Computed values

crystal & symmetry & case & experimental value & functional & result \\
\hline
Pd2NiO3 & C2/m & - & - & r²SCAN+U & volume 11.6 Å³/atom \\
W2LaAs5 & Pm & - & - & r²SCAN+rVV10 & formation energy -0.40 eV/atom \\
Cd12Na2Se2S13 & P1 & start: HSE06 & - & GW (G0W0@HSE06) & computed band gap 1.97 eV \\
Mn4AsPo3 & P-6m2 & - & - & r²SCAN with spin-orbit coupling in second variation & orbital moment of the most magnetic atom in r2SCAN 0.078 μB \\
ordered Ta0.5Nb0.5Sb & C2/m & - & - & r²SCAN+rVV10 & volume 21.2 Å³/atom \\
MnHg2F6 & P-1 & - & - & r²SCAN+U+rVV10 & formation energy -2.03 eV/atom \\
AgGaO2 (silver gallium oxide) & I-42d & - & AgGaO2 (β, cristobalite structure, Pna21): band gap = 2.18 eV & r²SCAN+rVV10 & computed least direct gap 0.53 eV \\
Ca5CAs2 & P21 & - & - & DFT (r2SCAN) & density 2.94 g/cm³; energy above competing phases 38 meV/atom; cohesive energy 3.87 eV/atom \\
TiPtYTe5 & P21/m & - & - & r²SCAN+rVV10 & formation energy -0.91 eV/atom \\
Be8Ni4Ca & I4/mmm & - & - & a learned potential, on a structure that the potential relaxed and DFT didn't & volume by a learned potential, on a structure that it relaxed and DFT didn't 10.26 Å³ per atom; formation energy by a learned potential, on a structure that it relaxed and DFT didn't -0.166 eV per atom; energy above rivals by a learned potential, on a structure that it relaxed and DFT didn't 154 meV per atom \\
WRuLi2O6 & R3 & - & - & r²SCAN+U & shear modulus 101 GPa; Young's modulus 250 GPa \\
NiSc & Pm-3m & (110) slab, spin polarisation off & - & DFT (r2SCAN) & surface energy 1.45 J/m2 \\
Fe4BaAs4 & P4/mmm & - & - & DFT-PBEsol & largest atomic moment 0.86 μB; magnetisation 0.00 T; size of the spin polarisation at Fermi level 0.00 %; lead of parallel spins over the best other order -7 meV per magnetic atom \\
Nb4TiTe2Se6 & P63/mmc & (0001) slab & - & DFT-PBEsol & surface energy 0.70 J/m2 \\
Al2BiO5 & Pnma & - & - & r²SCAN+rVV10 & volume 10.6 Å³/atom \\
NbPO5 (niobium oxyphosphate) & C2/c & - & - & DFT (r2SCAN) & density 4.09 g/cm³; cohesive energy 5.90 eV/atom \\